DFT results

K1 Se2 Ti1 (#160)
functional: DFT-r2SCAN
magnetic moment: 0.25 μB/atom